Calculated properties

CH₂ adsorbed on O-precovered Ru(0001) with 11.8 O atoms per nm², supercell area of 1.02 nm² / r2SCAN+rVV10//rev-vdW-DF2 (remark: the same calculation in rev-vdW-DF2 missed its lab check on clean surfaces) / formation energy ΔEf with respect to gaseous CH₄ and H₂ 1.27 eV / change in adsorption energy relative to the clean surface (positive = weaker binding) 0.90 eV